Calculated properties

According to HISS, a slab cut parallel to the (010) plane of AlGa2Ru3 (~13 Å thick ({110} of the parent cubic lattice)) has a density of states within about 0.2 eV of the Fermi energy of 0.611 states/eV per atom.
According to MACE-MPA-0 (machine-learned potential), NiY2Ge3 [P6/mmm, No. 191] has a volume of 19.9 A^3/atom.
According to PET-MAD-S 1.6 (machine-learned potential), a neutral vacant Ge site (Vac_Ge) in Pt6LaGe3Si [P-6m2, No. 187] (33-atom cell, chemical potentials of the pure elements) has an E_form of 1.00 eV.
According to PET-OMat-S (machine-learned potential), ZnAuPdMg [F-43m, No. 216] has a volume of 16.0 A^3/atom.
According to PET-OMat-S (machine-learned potential), AgNiMg2(110) [P4/mmm, No. 123] (10.8 Å thick film) has an E_surf of 1.00 J m⁻².
At the DFT-r2SCAN level, AlAgZr [P-62m, No. 189] shows a lattice constant a of 6.795 Å, a cell parameter along the c axis of 4.209 Å, a volumetric mass density of 6.691 g/cm³, an average nearest-neighbour interatomic distance of 2.713 Å and a minimum nearest-neighbour distance of 2.616 Å.
At the HSE12s level, InNi3Mg2(11-20) [P63/mmc, No. 194] (7.6 Å thick film) shows a density of states within about 0.2 eV of the Fermi energy of 0.343 states/eV per atom.
At the DFT-r2SCAN level, Co2CaSi2N [I4/mmm, No. 139] shows a formation energy per atom of -0.74 eV per atom.
At the r2SCAN+D3(BJ) level, the (11-20) surface of RbLaSe2 [R-3m] (4.4 Å film) shows an IP of 4.96 eV.
At the DFT-PBEsol level, a P-for-Te substitution (P_Te) in PtSeTe [P21/m, No. 11] (25% P-doped) shows a lattice constant a of 4.927 Å, a b-axis length of 3.854 Å, a cell parameter along the c axis of 6.664 Å, a doped-site bond distance d_avg, averaged over the 3 nearest neighbours of 2.419 Å and a volume change per atom of -4.580 %.
According to DFT-r2SCAN, a neutral vacant Co site (Vac_Co) in Co2Sc2Si [C2/m, No. 12] (35-site supercell) has a density of states within about 0.4 eV of the Fermi energy of 0.873 states/eV per atom.
At the r2SCAN+D3(BJ) level, a neutral Se vacancy (site 4 of 5) in Zr2TaSe5Te [P1] (36-atom cell) shows a density of states within about 0.4 eV of the Fermi energy of 0.373 states/eV per atom.
According to HSE06+D3, an isolated sheet of SnZrS4 [C2/c, No. 15] (2-layer slab) has an IP of 7.39 eV.
According to HSEsol, HgK2Cl4(001) [C2/m, No. 12] (20.6 Å thick film) has an IP of 6.78 eV.
At the optB86b-vdW level, neutral Hf on the Zr site (Hf_Zr) in ordered Hf0.5Zr0.5Ni2 [F-43m, No. 216] (24-site supercell) shows a density of states within about 0.4 eV of the Fermi energy of 0.903 states/eV per atom.
According to DFT-r2SCAN, FeGe2 [P42/mnm, No. 136] has a lattice constant a of 5.797 Å, a cell parameter along the c axis of 2.928 Å, a volumetric mass density of 6.788 g/cm³, an average nearest-neighbour interatomic distance of 2.300 Å and a Ge–neighbour distance averaged over the 3 closest atoms of 2.313 Å. In experiments on FeGe2 (tetragonal, I4/mcm), the density is 7.7 g/cm³.
At the BEEF-vdW level, Ti substituting for Mo (next to 4 Mo and 4 Nb) in Nb7Mo5 [Cmmm] (1 in 10) shows a density of states within about 0.4 eV of the Fermi energy of 0.977 states/eV per atom.
According to DFT-PBEsol, rock-salt RaO(110) (16.0 Å thick film) has a calculated min. direct gap of 1.585 eV.
At the SevenNet-0 (machine-learned potential) level, Ni4Pt4Mn [I4/mmm, No. 139] shows a formation energy per atom of -0.10 eV per atom.
At the HISS+SOC level, AlLa2Si(010) [Pmc21, No. 26] (12.1 Å thick film) (remark: doubtful: it includes the strain energy of another functional's geometry) shows an E_surf of 1.18 J m⁻².
At the DFT-r2SCAN level, ordered Sn0.3125Ge0.375Si0.3125 [P1, No. 1] shows a calculated energy of the lowest unoccupied state relative to the highest occupied state of 0.000 eV.
According to DFT-PBEsol, a slab cut parallel to the (100) plane of Zn5Ir2La5 (film thickness ~12 Å, plane indexed on the ordered lattice, Sm replacing the outermost La atoms) has an average nearest-neighbour interatomic distance of 2.686 Å and a z_max − z_min of the atomic positions of 10.52 Å.
According to DFT-r2SCAN, a N-for-O substitution (N_O) (4-fold site) in UY6O12 [R-3, No. 148] (1/24 substitution) (remark: doubtful: it includes the strain energy of another functional's geometry) has a substitution energy E_sub of 5.71 eV.
According to DFT-r2SCAN, a Bi-for-In substitution (Bi_In) in In2Au [Fm-3m, No. 225] (1/16 substitution) has a density of states within about 0.4 eV of the Fermi energy of 0.330 states/eV per atom.